Crystal, System, Functional, Remark, Initial-state O 1s core-level shift (CLS) from the mean O binding energy in the defect-free film [eV], Change in the atom's initial-state O 1s binding energy on introducing the defect [eV]
amorphous In-Zn oxide (In:Zn = 1:2), "O atom (bonded to 2 In and 2 Zn; 2.74 Å from the defect) at an O vacancy holding one H (charge -1; as H on metal; the missing O was bonded to 4 Zn; nearest metals Zn at 1.8 Å, Zn at 1.8 Å, Zn at 2.0 Å, Zn at 2.1 Å and Zn at 2.9 Å)", DFT (r2SCAN), "not checked against measurements; a learned potential made the glass; it may ionize in a larger cell; metals trap two of the electrons, and in HSE06 such forms are almost never as stable as charge +1; without the cell's charged background, about 0.2 eV higher per unit of positive charge; with the core hole its sign may differ", 0.09, 0.05